DFT results

According to DFT-r2SCAN, Hf0.5Zr0.5O2:Ho (18.8 cat%) in the monoclinic P21/c phase with compensating V_O on 4.69% of sites (stress-free, one quasi-random Hf13Zr13Ho6O61 cell) (remark: not checked against measurements) has a smallest of the three pseudocubic lattice parameters of 5.203 Å, an intermediate edge length of the pseudocubic cell of 5.227 Å and a length of the longest pseudocubic cell edge of 5.350 Å.
At the BEEF-vdW on rev-vdW-DF2 geometries level, an ordered monolayer of the alcohol C12H26O (R-OH → RO* + H*, R = dodecyl, H* on a surface anion) on bare rutile TiO2(110) (remark: this kind of calculation missed its lab check; sensitive to the slab's thickness; at one density or more, not every molecule is bonded to the surface; at one density or more, protons moved, so the layer isn't quite the equation's product) shows a most favourable monolayer density in terms of energy per molecule (of 2.61, 3.49 and 5.23) of 3.49 molecules/nm².
At the harmonic transition-state theory on rev-vdW-DF2 level, I atom transfer from adsorbed SiI3OCH3 to the Si-terminated NbSi2(10-12) surface, leaving SiI2OCH3* (remark: this method missed its lab check on barriers; further bonds break past the saddle) shows a log10(kf/s⁻¹) at 200 °C of 12.5, a log10(kf/s⁻¹) at 300 °C of 12.6, a log10(kf/s⁻¹) at 400 °C of 12.7, a log₁₀(k_−1/s⁻¹), reverse step, per site with θ = 1 for each reacting adsorbate, T = 300 °C of -2.5 and a log10 of the probability of reaction per surface impingement from the gas at 300 °C of 0.0.
At the r2SCAN ΔSCF level, a defect pair of a Sc substitutional on Zr and a H interstitial defect (Sc_Zr–H_i) in monoclinic zirconium oxide (charge 0, atom: O with 3 Zr at 2.15 to 2.24 Å and 1 Sc at 2.16 Å, 2.2 Å from the defect) (remark: such values missed their lab check) shows an O 1s XPS chemical shift vs. the equivalent site in the defect-free crystal of -0.22 eV, an O 1s core-level shift with respect to the site-averaged pristine bulk value of 0.01 eV, an initial-state O 1s binding-energy shift with respect to the corresponding site in the pristine crystal of -0.21 eV and a final-state contribution to the O 1s core-level shift relative to the same site in the perfect crystal of -0.01 eV.
According to r2SCAN+rVV10, a Cl atom (in Cl2OW; bonded to W) of reacted WOCl4 (split into Cl2OW (on Rh) and 2 × Cl (on Rh)) on bare (111)-oriented rhodium surface (coverage 1.01 per nm²) (remark: other products may be lower) has an interatomic distance between bonded Cl and W atoms of 2.27 Å and a height relative to the topmost heavy atom of the surface before adsorption of 3.8 Å.
At the harmonic transition-state theory on rev-vdW-DF2 level, the reaction Co(tmeda)Cl2* → Co(tmeda)Cl* + Cl* on Co(0001) (tmeda: tetramethylethylenediamine) (remark: this method missed its lab check on barriers; the path may not begin at the reactant's pose; it probably has a faster way to split; no saddle was found on the path; further bonds break past the saddle) shows a log10 of the probability of reaction per surface impingement from the gas at 300 °C of 0.0.
According to DFT-r2SCAN, a Ga atom (with a share of the trapped electrons; neighbours O at 1.91, 1.92 and 1.95 Å; nearest metal In at 2.66 Å; 1.57 Å from the defect) at an O vacancy holding one H (charge -1; as H on metal; the missing O was bonded to 1 In and 2 Ga; nearest metals Ga at 1.6 Å, In at 1.7 Å, Ga at 2.2 Å, Ga at 3.3 Å and In at 3.4 Å) in amorphous In-Ga oxide (In:Ga = 1:5) (remark: not checked against measurements; a learned potential made the glass; metals trap two of the electrons, and in HSE06 such forms are almost never as stable as charge +1; includes a lasting rearrangement of the glass; without the cell's charged background, about 0.2 eV higher per unit of positive charge; with the core hole its sign may differ) has an initial-state ΔBE(Ga 1s) vs. the Ga mean in the defect-free film of 0.03 eV and a Ga 1s binding energy shift without final-state effects, relative to the same atom in the absence of the defect of -0.03 eV.
According to harmonic transition-state theory on r2SCAN+rVV10//rev-vdW-DF2, the reaction HCHO* → CH2* + O* on Ir(111) precovered with 1.9 hfac per nm² (1.61 nm² cell, hfac: hexafluoroacetylacetonate) (remark: the same calculation in rev-vdW-DF2 missed its lab check on clean surfaces' barriers) has a log10(kf/s⁻¹) at 200 °C of 1.3, a log10(kf/s⁻¹) at 300 °C of 3.4, a log10(kf/s⁻¹) at 400 °C of 4.9 and a log₁₀(k_−1/s⁻¹), reverse step, per site with θ = 1 for each reacting adsorbate, T = 300 °C of 1.7.
According to DFT-r2SCAN, interstitial Cu in AlSb (F-43m) (charge +1) has an on-site spring constant k_min of copper in the most compliant direction of 0.9 eV/Å², an intermediate principal value of the onsite force-constant tensor Φii of the copper atom of 4.8 eV/Å² and an on-site spring constant k_max of copper in the direction of greatest stiffness of 4.8 eV/Å².
At the PBEsol + non-self-consistent spin-orbit coupling on rescaled r2SCAN geometries level, a free-standing 0.41 nm thick (112) film of diplatinum silicide (Pt2Si) (I4/mmm) (2 atomic layers, 300 K, current along [1-10]) (remark: not checked against measurements) shows a Sharvin conductance per width GSh/W at a Fermi-level offset of -0.2 eV of 2.74 G₀/nm, a Sharvin conductance per width GSh/W at a Fermi-level offset of -0.1 eV of 2.75 G₀/nm, a Sharvin conductance per width GSh/W at a Fermi-level offset of +0.1 eV of 2.96 G₀/nm and a Sharvin conductance per width GSh/W at a Fermi-level offset of +0.2 eV of 2.95 G₀/nm.
According to RPBE//rev-vdW-DF2, CO adsorbed on the Si-terminated NiSi2(111) surface precovered with 10.4 Si atoms/nm² (1.15 nm² cell) (remark: the same calculation in rev-vdW-DF2 missed its lab check on clean surfaces) has an adsorption energy (negative values indicate binding) of 0.20 eV.
According to HSE06 on r2SCAN geometries, Mo on Si's site at the Si core of the basal 30° Shockley partial in silicon carbide (SiC) (P63mc) (4H polytype, Burgers vector 1/3⟨1-100⟩, line along ⟨11-20⟩, glide plane (0001), core structure: glide set, with its core atoms paired along the line, one defect per 12.3 Å of line) (remark: not checked against measurements) has a (0/-1) transition level above the bulk valence band maximum for the defect in bulk material of 3.08 eV.
At the r2SCAN+rVV10 on rev-vdW-DF2 geometries level, an ordered monolayer of the thiol C18H38S (R-SH → RS* + ½ H2, R = octadecyl) on bare Mo2N(001) in its β phase (5.54 molecules per nm², 1 per cell) (remark: this kind of calculation missed its lab check; r2SCAN+rVV10's magnetism here may be an artefact; such changes were mostly too negative) shows a ΔΦ of -0.60 eV.
At the r2SCAN + one-dimensional multiphonon theory with HSE06 coupling level, Mn on In's site in bixbyite In2O3 (Ia-3) (on the In site with 6 O neighbours at a mean 2.19 Å, net spin 3 μB at charge +1 and 4 μB at charge 0, in a metastable form at charge +1) (remark: the host also self-traps holes; from an extrapolated curve; such values missed their lab check badly, and real capture can be far faster) shows a direct multiphonon hole capture cross-section at 300 K, charge state 0 of 5.7e-16 cm².
According to HSE06 ΔSCF, an O atom (bonded to 3 Al at 1.74 to 1.85 Å; 2.4 Å from the defect's centre; 3.0 Å into the amorphous Al2O3 from the interface) at an O vacancy (charge 0; 2.0 Å into the amorphous Al2O3 from the interface) in a stack of bilayer of a-ZrO2 on top of a-Al2O3 (remark: atoms' shifts narrowly missed their lab check; one small model of the interface; includes this model's interface dipole) has an O 1s core-level shift with respect to the mean binding energy in the interior of a-ZrO2 without the defect of 0.84 eV.
According to r2SCAN on HSE06 geometries, a defect pair of an O substitutional on As and a Si substitutional on As (OAs–SiAs) in gallium(III) arsenide (GaAs) (charge -1, spin 1/2, about C1 symmetry, nucleus: Si with 4 Ga at 2.37 to 2.42 Å, part of the defect, 4.53 Å from the atom with the most spin) (remark: this charge is never the stable one; rough, as it's sensitive to the k-mesh; the isotropic part lacks core polarization) has a ²⁹Si a_iso of -3.86 MHz and an anisotropic HF interaction constant b for ²⁹Si (defined by A∥ = a + 2b) of -0.99 MHz.
At the r2SCAN+rVV10 level, one Br atom on free-standing 1H-MoS2 monolayer containing one O_S substitution in the upper S sublayer (at the transition state for passing through) (remark: bonds of the sheet break open; new bonds form within the sheet) shows a maximum guest harmonic frequency in the rigid-sheet approximation of 289 cm^-1, an ω_harm of the guest (2nd highest mode, fixed sheet) of 178 cm^-1 and a harmonic wavenumber ν̃ of the 3rd highest guest mode (rigid sheet) of 110 cm^-1.
At the DFT-HSE06 level, a Hf substitutional on In (HfIn) in ordered In0.5Al0.5P (P-4m2) (with the pure elements as reservoirs) (remark: a hybrid suits this metal reservoir poorly; not checked against measurements) shows a defect formation energy with EF halfway between the VBM and CBM of -0.16 eV, a lowest-formation-energy charge state at midgap of 1 e, a formation energy in the +1 charge state with the Fermi level at the valence band maximum of -1.29 eV and a formation energy in the 0 charge state with the Fermi level at the valence band maximum of 0.48 eV.
According to DFT-r2SCAN, a defect pair of a substitutional Bi dopant and a substitutional Si dopant (BiGe–SiGe) in germanium (Ge) (at the measured lattice, charge +1, C3v symmetry) has a mean Si–Ge distance over 3 neighbors of the defect Si atom in a 64-site cell with one k-point of 2.389 Å and a net integrated spin magnetization of 0 μB.
According to ωB97M-V//ωB97X-D3(BJ), the gas-phase dissociative electron attachment e⁻ + Sc(allyl)3 → Sc(allyl)2 + allyl⁻ (remark: not checked against measurements) has a thermochemical onset at 0 K of 2.49 eV.
At the DFT-HSE06 level, a defect pair of a N substitutional on O and a N substitutional on O (NO–NO) in cubic yttrium(III) oxide (Ia-3) (charge +2, spin 1, about C2 symmetry, nucleus: Y with 5 O at 2.17 to 2.28 Å and 1 N at 2.56 Å, 2.56 Å from the atom with the most spin, mean of 4 alike) (remark: the isotropic part lacks core polarization) shows a ⁸⁹Y hyperfine A-tensor eigenvalue of smallest magnitude of -8.23 MHz, an intermediate-magnitude principal component of A(⁸⁹Y) of -8.29 MHz and a largest-magnitude principal value of the ⁸⁹Y hyperfine tensor of -12.2 MHz.
At the r2SCAN+rVV10 level, a CuInP2S6-type monolayer of AgLaP2S6 (uniform polarization reversal at fixed lattice, starting with the dipole pointing down, s is the path length over all atoms) (remark: not checked against measurements) shows a ΔV at s = 0.27 Å (vacuum above minus vacuum below) of -0.23 V, a ΔV at s = 0.54 Å (vacuum above minus vacuum below) of -0.17 V, a ΔV at s = 0.8 Å (vacuum above minus vacuum below) of -0.11 V, a ΔV at s = 1.05 Å (vacuum above minus vacuum below) of -0.05 V and a ΔV at s = 1.34 Å (vacuum above minus vacuum below) of 0.00 V.
At the DFT-r2SCAN level, tungsten carbide (WC) (P-6m2) (WC-type structure, in compression along [2-1-10], other stresses relaxed) shows a ρv² of the softest acoustic phonon as q → 0 (compressive strain ε = 20%) of 52.8 GPa.
At the harmonic transition-state theory on r2SCAN+rVV10//rev-vdW-DF2 level, H atom transfer from adsorbed HCN to the Al-terminated Ni2Al3(10-11) surface, leaving CN* (remark: the same calculation in rev-vdW-DF2 missed its lab check on barriers) shows a log10(kf/s⁻¹) at 200 °C of -0.4, a log10(kf/s⁻¹) at 300 °C of 2.0, a log10(kf/s⁻¹) at 400 °C of 3.8, a log₁₀(k_−1/s⁻¹), reverse step, per site with θ = 1 for each reacting adsorbate, T = 300 °C of 5.4 and a log10 of the probability of reaction per surface impingement from the gas at 300 °C of 0.0.